crystal	space group	case	theory	remark	result
chalcopyrite copper gallium sulfide	-	Li$_\text{Cu}$, 1 out of 10	r²SCAN	-	cell parameter a 5.334 Å; unit cell dimension c 10.51 Å; avg. dopant–NN distance (4 neighbors) 2.366 Å; ΔV$_{atom}$/V$_{atom}$ 0.561 %
Ge (germanium)	-	Li$_\text{Ge}$, 1 out of 32	r²SCAN	-	cell parameter a 5.683 Å; avg. dopant–NN distance (4 neighbors) 2.462 Å; ΔV$_{atom}$/V$_{atom}$ 0.433 %
Hf7 N8 Zr1	P-1, #2	S$_\text{N}$ (site 3 of 4), 1 out of 16	r²SCAN	-	cell parameter a 3.234 Å; unit-cell parameter b 7.233 Å; unit cell dimension c 8.580 Å; avg. dopant–NN distance (6 neighbors) 2.471 Å; ΔV$_{atom}$/V$_{atom}$ 2.987 %
CaLa2Ir	R3m	-	r²SCAN	-	cell parameter a 4.200 Å; unit cell dimension c 29.80 Å
Ca1 Ir1 La1 Sr2	P4/mmm, #123	-	r²SCAN	-	cell parameter a 6.065 Å; unit cell dimension c 5.506 Å
S1 Se1 Zr1	P6$_3$mc, #186	Bi$_\text{S}$, 1 out of 8	r²SCAN+D3(BJ)	-	cell parameter a 3.731 Å; unit cell dimension c 12.46 Å; avg. dopant–NN distance (3 neighbors) 3.030 Å; ΔV$_{atom}$/V$_{atom}$ 2.344 %
Cd4AsSe2I	I-42m	-	r²SCAN	-	cell parameter a 6.280 Å; unit cell dimension c 12.63 Å
Br5 Na3 Rb2	C2/m, #12	-	r²SCAN	-	cell parameter a 15.76 Å; unit-cell parameter b 4.490 Å; unit cell dimension c 11.29 Å
Cu3 La1 S3	R-3, #148	-	HSE	-	cell parameter a 6.832 Å; unit cell dimension c 19.93 Å
Hf1 N5 V2 Zr2	R-3m, #166	-	r²SCAN	not the ground state; doubtful	cell parameter a 3.145 Å; unit cell dimension c 37.27 Å
Hf6 Pt1 Sn1	Pm-3, #200	Ir$_\text{Pt}$, 1 out of 4	r²SCAN	-	cell parameter a 5.469 Å; avg. dopant–NN distance (12 neighbors) 3.016 Å; ΔV$_{atom}$/V$_{atom}$ -0.126 %
Co1 Rh1 Si2 Sr1	I-4m2, #119	Sn$_\text{Si}$, 1 out of 10	r²SCAN	-	cell parameter a 4.050 Å; unit cell dimension c 10.86 Å; avg. dopant–NN distance (4 neighbors) 2.560 Å; ΔV$_{atom}$/V$_{atom}$ 3.140 %